Simulation summary

Bi1 La1 O2 Y1 (P4/mmm)
functional: r2SCAN+SOC
average DOS within approximately ±0.2 eV of the Fermi level: 0.141 states/eV per atom